Calculated properties

## the reaction H2* → 2 H* on Ru(0001) precovered with 6.9 Cl per nm², 1.02 nm² cell
RPBE//rev-vdW-DF2 results
remark: it binds differently on the clean surface
transition-state destabilisation relative to the clean surface, both energies referenced to the gas (positive = less stable): 0.69 eV